First-principles data

We ran GGA-PBE on Mo1 N2 Nb1 (P3m1) and found that its mean density of states in a window of roughly ±0.2 eV centred on EF is 0.610 states/eV per atom.
We ran GGA-PBEsol on Cr1 Fe1 Si2 (P21) and found that its volume per atom is 11.2 Å^3/atom.
We ran r2SCAN+rVV10 on Cl2 Co1 (P-3m1) (remark: without LO-TO splitting) and found that its ω_max(Γ) is 259 cm⁻¹.
We ran HSE06@PBE on Ca1 Mo1 O6 Pb2 (Fm-3m) (in the Ba2CaMoO6 lattice) and found that its calculated minimum direct band gap is 3.458 eV.
We ran HSE06@PBE on Al2 S1 Se1 (P-3m1) and found that its calculated energy band gap is 1.94 eV.
When rutile-type ZrO2 (P42/mnm) is calculated with PET-MAD-S 1.6 (machine-learned potential), the wavenumber of the lowest-lying optical phonon at the Brillouin zone centre (negative if imaginary) is 110.2 cm⁻¹.
When Rh (Fm-3m) is calculated with GGA-PBEsol, the mean density of states in a window of roughly ±0.2 eV centred on EF is 1.216 states/eV per atom and the avg. Fermi velocity vF is 6.418 10⁵ m/s.
We ran SevenNet-0 (machine-learned potential) on rocksalt GaN and found that its bulk elastic modulus is 244 GPa. When GaN (Fm-3m) is measured, the bulk modulus is 208 GPa (NaCl type, high-pressure phase, equation-of-state fit, high-pressure X-ray diffraction).